{"formula": "trigonal Al₄As₃Sb", "sg": "P3m1, trigonal", "xc": "PBE+D3", "electron effective mass [mₑ]": 0.14}
{"formula": "rhombohedral Ti₂NbTa₂C₅", "sg": "R3m, rhombohedral", "case": "-1% [0001] uniaxial strain", "xc": "DFT (PBEsol)", "average transverse strain [%]": 0.241}
{"formula": "Li2FeSe3", "sg": "Cm", "xc": "DFT (PBEsol)", "ρ_calc [g cm⁻³]": 3.982, "avg. NN distance rNN [Å]": 2.366, "length of lattice vector a [Å]": 7.604, "lattice parameter b [Å]": 12.51, "c-axis length [Å]": 5.375, "β (conventional cell) [deg]": 90.05}
{"formula": "monoclinic Pb₆OTe₅", "sg": "C2/m, monoclinic", "case": "(001) biaxial strain, ε∥ = +2.4%, ε⊥ = 0", "xc": "DFT (PBE)", "avg. NN distance rNN [Å]": 2.924, "shortest center-to-vertex distance in the O coordination polyhedron [Å]": 2.231, "longest O–neighbour distance in the first coordination sphere [Å]": 2.231}
{"formula": "trigonal CrMoN₂", "sg": "P3̄m1, trigonal", "case": "+1.5% [11̄00] uniaxial strain", "xc": "BLYP", "calculated band gap [eV]": 0.00}
{"formula": "Pb2HfTiO6", "sg": "P4/mmm", "case": "at 4 GPa", "xc": "DFT (PBE)", "volume change [%]": -2.249}
{"formula": "hexagonal WVS₂Se₂", "sg": "P6̄m2, hexagonal", "xc": "DFT (PBEsol)", "DOS near EF (about ±0.2 eV) [states/eV per atom]": 0.448, "DOS spin polarization near EF [%]": -38.78, "largest atomic spin magnetic moment [μ_B]": 0.621}
{"formula": "tetragonal In₃PAs₂", "sg": "I4̄m2, tetragonal", "xc": "MACE-MPA-0 (machine-learned potential)", "remark": "without LO-TO splitting", "highest phonon wavenumber at q = 0 (without LO–TO splitting) [cm^-1]": 293}